Calculated properties

PBE gives rhombohedral La4Y2O9 [No. 146] ((0001) in-plane biaxial strain of +1%) (remark: doubtful) a hole effective mass (harmonic mean over directions) of 2.871 m_0.

EDIP (force field) gives 27R-SiC [R3m] (+2% uniaxial strain along [1-100], other dimensions held) a strain energy of 5.521 meV atom⁻¹ and a uniaxial normal stress (compression negative) of 8.434 GPa.